Simulation summary

MS2 run on bcc iron finished: net moment = 2.10 μB/atom; vs experimental value: saturation moment per atom = 2.2 μB (bcc, 0 K)
LDA run on BaSrMn2O6 [P-6m2], SL with (m, n) = (1, 1) finished: net moment = 0.59 μB/atom
r²SCAN+rVV10 run on cobalt dioxide (CoO2), sheet, bilayer, 0° twist, O over deeper-lying O finished: net moment = 0.33 μB/atom
PBEsol run on MnCoAs2P2 [P2], SL with (m, n) = (2, 2) finished: net moment = 0.13 μB/atom